DFT results

| Formula | Symmetry | Case | Method | Volume [Å3/atom] |
|---|---|---|---|---|
| W3Mo2N5 | P-6m2 | under uniaxial strain of -0.8% in the [11-20] direction | PET-MAD-S 1.6 (machine-learned potential) | 10.1 |